Simulation summary

| Compound | Symmetry | Case | Method | Work function φ [eV] |
|---|---|---|---|---|
| monoclinic RuRhTe4 | P21/c | (001) face, d_slab = 12.8 Å | vdW-DF3-opt1 | 4.7 |
| rhombohedral Mg3Zr2 | R-3m | (10-11) face, d_slab = 11.0 Å | v2-sregTM | 3.8 |
| ZrNi2Cu | I4/mmm | (100) surface, 3.8 Å film | BEEF-vdW | 4.0 |
| Rh3NiAl6 | P3m1 | (11-20) surface, 8.2 Å film | DFT (r2SCAN) | 4.7 |
| tetragonal CuInSn2 | P4/mmm | (110) face, d_slab = 6.8 Å | HSEsol | 4.3 |
| tetragonal Ag9Cu | P4/mmm | (101) face, d_slab = 8.5 Å | HSEsol | 4.1 |
| Au2Ag3In2 | C2/m | (001) surface, 13.1 Å film | DFT (PBEsol) | 4.2 |
| tetragonal Ir3Rh5 | P4/mmm | (110) face, d_slab = 3.8 Å | hybrid DFT (HSE06) | 5.4 |